Q: What does DFT-r2SCAN give for Cu2AuZn3 [Immm, No. 71]?
A: The computed bandgap is 0.0 eV.